Calculated properties

Crystal; Space group; Method; Result
Ga2TeS2; No. 9; r2SCAN+rVV10; "mean Bader charge (Ga) 1.08 e; mean Bader charge (Te) -0.39 e; mean Bader charge (S) -0.89 e"
Cu6AuSi; No. 187; DFT-r2SCAN; "mean Bader charge (Cu) 0.10 e; mean Bader charge (Au) -0.58 e; mean Bader charge (Si) -0.02 e"
CeNdGeCl2; No. 156; r2SCAN+rVV10; "mean Bader charge (Ce) 1.69 e; mean Bader charge (Nd) 1.74 e; mean Bader charge (Ge) -1.86 e; mean Bader charge (Cl) -0.79 e"
BaCaZn4; No. 71; DFT-r2SCAN; "mean Bader charge (Ba) 1.13 e; mean Bader charge (Ca) 1.40 e; mean Bader charge (Zn) -0.63 e"
BaPd8O16; No. 7; DFT-r2SCAN; "mean Bader charge (Ba) 1.72 e; mean Bader charge (Pd) 1.46 e; mean Bader charge (O) -0.84 e"
PrMn2Si2; No. 139; DFT-r2SCAN; "mean Bader charge (Pr) 1.51 e; mean Bader charge (Mn) 0.35 e; mean Bader charge (Si) -1.10 e"
Ni21Ge2B6; No. 225; DFT-r2SCAN; "mean Bader charge (Ni) 0.05 e; mean Bader charge (Ge) 0.32 e; mean Bader charge (B) -0.29 e"
Ba4Au5Ge3; Cm; DFT-r2SCAN; "mean Bader charge (Ba) 1.32 e; mean Bader charge (Au) -0.82 e; mean Bader charge (Ge) -0.39 e"
Hf2PbC; No. 194; DFT-r2SCAN; "mean Bader charge (Hf) 1.63 e; mean Bader charge (Pb) -0.94 e; mean Bader charge (C) -2.33 e"
TiAuZn; P63/mmc; DFT-r2SCAN; "mean Bader charge (Ti) 1.32 e; mean Bader charge (Au) -1.42 e; mean Bader charge (Zn) 0.10 e"
ScCo2Zn10; No. 63; DFT-r2SCAN; "mean Bader charge (Sc) 1.57 e; mean Bader charge (Co) -0.37 e; mean Bader charge (Zn) -0.08 e"
Mg2ZnNpO6; R3; r2SCAN+U; "mean Bader charge (Mg) 1.76 e; mean Bader charge (Zn) 1.40 e; mean Bader charge (Np) 2.78 e; mean Bader charge (O) -1.28 e"
Fe3Ni6Ge; No. 11; DFT-r2SCAN; "mean Bader charge (Fe) 0.38 e; mean Bader charge (Ni) -0.21 e; mean Bader charge (Ge) 0.11 e"
Ag3RuO4; No. 91; DFT-r2SCAN; "mean Bader charge (Ag) 0.64 e; mean Bader charge (Ru) 2.07 e; mean Bader charge (O) -1.00 e"
CaPd2Sb2; No. 129; DFT-r2SCAN; "mean Bader charge (Ca) 1.47 e; mean Bader charge (Pd) -0.69 e; mean Bader charge (Sb) -0.04 e"
Mg3Pd7As4; No. 12; DFT-r2SCAN; "mean Bader charge (Mg) 1.62 e; mean Bader charge (Pd) -0.55 e; mean Bader charge (As) -0.24 e"
Zr2Fe3Cu; No. 194; DFT-r2SCAN; "mean Bader charge (Zr) 1.28 e; mean Bader charge (Fe) -0.58 e; mean Bader charge (Cu) -0.84 e"
C11H18O4; No. 2; r2SCAN+rVV10; "mean Bader charge (C) 0.37 e; mean Bader charge (H) 0.04 e; mean Bader charge (O) -1.19 e"
SrPtSb; No. 194; r2SCAN+rVV10; "mean Bader charge (Sr) 1.45 e; mean Bader charge (Pt) -1.21 e; mean Bader charge (Sb) -0.24 e"
YHfAs2; No. 166; DFT-r2SCAN; "mean Bader charge (Y) 1.74 e; mean Bader charge (Hf) 1.80 e; mean Bader charge (As) -1.77 e"
Sc4ZrIr5; No. 123; DFT-r2SCAN; "mean Bader charge (Sc) 1.63 e; mean Bader charge (Zr) 1.75 e; mean Bader charge (Ir) -1.66 e"
Ag2Pb3Br8; No. 12; r2SCAN+rVV10; "mean Bader charge (Ag) 0.48 e; mean Bader charge (Pb) 1.20 e; mean Bader charge (Br) -0.57 e"
NiIr5; No. 38; DFT-r2SCAN; "mean Bader charge (Ni) 0.36 e; mean Bader charge (Ir) -0.07 e"
Sc2Zr8O19; No. 115; DFT-r2SCAN; "mean Bader charge (Sc) 2.09 e; mean Bader charge (Zr) 2.71 e; mean Bader charge (O) -1.36 e"